Relaxed structures from a DFT study of As on Ga's site in free-standing monolayer GaS

They can include metastable forms and reference structures, such as a clean host or a free molecule. Learned potentials proposed many of the starting structures, and made any amorphous part.

A slab (AsGa71S72, charge -1, net moment 1 μB), relaxed in rev-vdW-DF2:
144
Lattice="21.6599 0 0 -10.83 18.7581 0 0 0 21" pbc="T T F"
S 8.904 17.634 7.742
S 9.019 11.435 7.937
S 12.648 11.438 7.942
S 7.178 14.539 7.9
S 10.855 14.562 7.909
S -8.981 17.671 7.891
S 5.386 17.719 7.944
S 7.191 2.085 8.025
S 10.824 2.083 8.001
S 14.458 2.088 8.003
S 5.396 5.187 8.026
S 9.016 5.197 7.999
S 12.641 5.2 7.992
S 16.263 5.197 8.009
S -3.593 8.319 7.999
S 0.001 8.307 8.035
S 3.59 8.31 8.001
S 7.207 8.311 7.983
S 10.831 8.315 7.968
S 14.453 8.316 7.98
S -5.401 11.448 7.966
S 1.794 11.446 7.989
S 5.394 11.433 7.956
S -1.802 11.452 7.994
S -7.202 14.57 7.962
S -3.61 14.591 7.984
S -0.01 14.589 7.982
S 3.588 14.579 7.956
S -5.44 17.728 8.023
S -1.822 17.721 7.998
S 1.792 17.721 7.984
S 0.009 2.047 8.091
S 3.549 2.096 8.135
S 18.115 2.116 8.082
S -1.782 5.163 8.122
S 1.783 5.143 8.159
Ga 9.006 15.605 8.921
Ga 10.733 18.553 8.889
Ga -7.213 12.491 9.047
Ga 7.209 12.479 9.025
Ga 10.834 12.487 9.015
Ga -9.014 15.628 9.049
Ga 5.408 15.627 9.019
Ga 7.238 18.729 9.017
Ga 9.011 3.116 9.098
Ga 12.642 3.118 9.087
Ga 16.268 3.122 9.12
Ga -3.6 6.243 9.126
Ga 3.607 6.24 9.14
Ga 7.205 6.234 9.094
Ga 10.829 6.239 9.076
Ga 14.455 6.237 9.085
Ga -5.402 9.369 9.07
Ga -1.801 9.368 9.103
Ga 1.8 9.366 9.104
Ga 5.4 9.36 9.07
Ga 9.021 9.362 9.051
Ga 12.641 9.365 9.052
Ga -3.611 12.503 9.071
Ga -0.003 12.504 9.078
Ga 3.605 12.496 9.056
Ga -5.422 15.629 9.082
Ga -1.813 15.633 9.08
Ga 1.798 15.631 9.065
Ga -3.63 18.756 9.108
Ga -0.011 18.755 9.086
Ga 3.609 18.754 9.074
Ga 5.391 3.118 9.156
Ga -0.006 6.246 9.202
Ga -7.272 18.735 9.15
Ga -1.734 3.074 9.304
Ga 1.742 3.062 9.334
As 21.393 0.293 11.281
Ga 9.049 15.601 11.377
Ga 14.454 -0.001 11.535
Ga 18.071 0.005 11.473
Ga 12.644 3.12 11.547
Ga 10.832 6.246 11.535
Ga 14.45 6.244 11.544
Ga -5.416 9.397 11.528
Ga 5.423 9.4 11.529
Ga 9.028 9.376 11.509
Ga 12.638 9.376 11.511
Ga -7.22 12.512 11.504
Ga -3.615 12.517 11.531
Ga 0.002 12.52 11.537
Ga 3.619 12.517 11.515
Ga 7.23 12.51 11.484
Ga 10.84 12.5 11.472
Ga -5.427 15.635 11.542
Ga -1.808 15.638 11.54
Ga 1.811 15.638 11.524
Ga 5.426 15.639 11.48
Ga -9.02 15.701 11.515
Ga 0 18.756 11.545
Ga 5.387 3.123 11.612
Ga 9.016 3.119 11.558
Ga 16.277 3.126 11.577
Ga 7.215 6.246 11.554
Ga -3.614 6.293 11.577
Ga 3.631 6.303 11.588
Ga -1.807 9.398 11.565
Ga 1.81 9.399 11.565
Ga -7.3 18.723 11.62
Ga -3.624 18.756 11.566
Ga -0.008 6.286 11.659
Ga -1.658 3.11 11.795
Ga 1.69 3.139 11.838
S 7.249 14.606 12.542
S 10.818 14.584 12.53
S 9.094 17.684 12.451
S 10.835 2.081 12.637
S 14.445 2.077 12.638
S 9.032 5.212 12.637
S 12.635 5.209 12.631
S 7.229 8.35 12.616
S 10.831 8.34 12.608
S 14.437 8.343 12.614
S -5.426 11.477 12.615
S -1.807 11.494 12.632
S 1.818 11.499 12.627
S 5.436 11.492 12.603
S 9.033 11.469 12.577
S 12.63 11.462 12.587
S -7.233 14.573 12.596
S -3.611 14.593 12.627
S 0.008 14.603 12.624
S 3.63 14.602 12.595
S -5.415 17.705 12.643
S -1.799 17.715 12.64
S 1.815 17.715 12.624
S 5.435 17.701 12.594
S 18.053 2.037 12.654
S 3.618 2.062 12.714
S 7.227 2.08 12.666
S 5.429 5.228 12.679
S 16.24 5.218 12.659
S -1.861 5.322 12.721
S 1.863 5.336 12.72
S -3.633 8.39 12.652
S 0.002 8.408 12.688
S 3.639 8.402 12.659
S -9.028 17.662 12.693
S 0.011 2.572 13.258

A slab (AsGa71S72, charge -2), relaxed in rev-vdW-DF2:
144
Lattice="21.6599 0 0 -10.83 18.7581 0 0 0 21" pbc="T T F"
S 8.873 17.615 7.678
S 7.185 14.543 7.917
S 5.37 17.714 7.923
S 0.014 2.115 8.004
S 7.173 2.082 8.05
S 10.808 2.082 8.002
S 14.443 2.086 7.98
S 18.102 2.106 8.024
S -1.79 5.234 8.03
S 5.39 5.176 8.046
S 9.007 5.195 8.008
S 12.631 5.203 7.981
S 16.257 5.206 7.976
S -3.602 8.348 7.978
S 0.005 8.327 8.022
S 3.595 8.316 8.005
S 7.206 8.312 7.996
S 10.827 8.32 7.975
S 14.447 8.328 7.974
S 5.4 11.44 7.967
S 9.024 11.445 7.958
S 12.643 11.45 7.961
S -5.41 11.471 7.973
S -1.809 11.469 7.997
S 1.794 11.454 7.99
S -3.631 14.606 8.014
S -0.021 14.595 7.991
S 3.584 14.579 7.956
S 10.877 14.581 7.98
S -9.029 17.691 7.972
S -1.845 17.722 8.014
S 1.776 17.72 7.98
S -7.234 14.604 8.054
S -5.489 17.74 8.121
S 3.536 2.067 8.214
S 1.789 5.15 8.169
Ga 9.009 15.635 8.94
Ga 10.632 18.651 8.853
Ga 7.212 12.49 9.043
Ga 5.405 15.637 9.018
Ga 7.249 18.728 8.993
Ga 7.183 0 9.149
Ga 8.997 3.112 9.109
Ga 12.637 3.117 9.074
Ga 16.275 3.119 9.076
Ga 7.196 6.23 9.107
Ga 10.826 6.239 9.076
Ga 14.457 6.238 9.066
Ga -3.598 6.26 9.099
Ga -5.404 9.384 9.064
Ga -1.803 9.375 9.093
Ga 1.798 9.371 9.103
Ga 5.398 9.365 9.08
Ga 9.02 9.368 9.063
Ga 12.641 9.373 9.059
Ga -3.618 12.514 9.087
Ga -0.006 12.508 9.082
Ga 3.604 12.501 9.06
Ga 10.836 12.498 9.052
Ga 14.44 12.5 9.08
Ga -1.824 15.637 9.1
Ga 1.795 15.634 9.065
Ga -0.025 18.752 9.088
Ga 3.606 18.752 9.059
Ga -1.747 3.142 9.222
Ga 5.376 3.11 9.198
Ga 3.601 6.244 9.15
Ga -0.019 6.255 9.189
Ga -5.433 15.636 9.157
Ga -9.035 15.683 9.184
Ga -7.345 18.723 9.289
Ga 1.706 3.06 9.357
As 21.333 0.427 11.189
Ga 9.079 15.653 11.399
Ga 7.272 18.732 11.447
Ga 12.65 3.117 11.533
Ga 16.298 3.118 11.533
Ga 10.834 6.243 11.534
Ga 14.465 6.235 11.524
Ga -5.4 9.383 11.521
Ga 5.422 9.406 11.538
Ga 9.028 9.38 11.521
Ga 12.644 9.374 11.517
Ga -7.201 12.491 11.531
Ga -3.609 12.511 11.549
Ga 0.006 12.515 11.54
Ga 3.619 12.516 11.518
Ga 7.241 12.529 11.501
Ga 10.849 12.508 11.507
Ga 1.817 15.638 11.524
Ga 5.426 15.647 11.479
Ga 0.004 18.752 11.546
Ga 3.635 18.753 11.52
Ga 9.012 3.115 11.569
Ga 7.208 6.242 11.567
Ga -3.566 6.261 11.555
Ga 3.623 6.303 11.597
Ga -1.803 9.385 11.556
Ga 1.804 9.388 11.564
Ga -5.42 15.631 11.615
Ga -1.804 15.635 11.561
Ga -3.615 18.749 11.602
Ga -1.59 2.837 11.676
Ga 5.377 3.109 11.652
Ga -0.047 6.247 11.651
Ga -8.998 15.757 11.672
Ga -7.379 18.67 11.774
Ga 1.669 3.111 11.874
S 9.145 17.746 12.431
S 7.258 14.632 12.541
S 18.047 2.008 12.608
S 10.844 2.082 12.633
S 14.457 2.079 12.609
S 9.037 5.214 12.642
S 12.643 5.206 12.616
S 16.253 5.206 12.62
S 10.834 8.334 12.611
S 14.446 8.329 12.602
S -3.624 8.369 12.633
S 7.228 8.35 12.624
S -5.405 11.447 12.63
S 12.636 11.446 12.611
S -1.797 11.481 12.632
S 1.82 11.492 12.627
S 5.44 11.502 12.609
S 9.031 11.466 12.596
S -7.201 14.515 12.647
S 0.021 14.598 12.629
S 3.631 14.598 12.595
S 10.803 14.577 12.573
S 1.823 17.718 12.617
S 5.425 17.696 12.589
S 7.237 2.083 12.696
S 5.426 5.233 12.696
S -1.86 5.252 12.67
S 1.854 5.343 12.708
S 0 8.391 12.672
S 3.639 8.408 12.665
S -3.584 14.576 12.664
S -5.369 17.705 12.696
S -1.774 17.712 12.66
S 3.611 2.07 12.763
S -8.852 17.533 13.043
S 0.003 2.631 13.322
